First-principles data

Formula; Symmetry; Functional; States at the Fermi level [per eV per atom]
ZrCu9In2; R-3m, No. 166; DFT (r2SCAN); 0.48